Simulation summary

| Crystal | Case | Method | Remark | C_Q (e²qQ/h) of ¹⁷O [MHz] | EFG asymmetry parameter η |
|---|---|---|---|---|---|
| a-InGaZnO4 cooled at a rate of 270 × 10¹² K/s | O atom (bonded to 1 In and 3 Zn at 1.94 to 2.13 Å), defect-free, quenched sample 1 | r2SCAN | such values missed their lab check; a learned potential made the glass | -2.23 | 0.76 |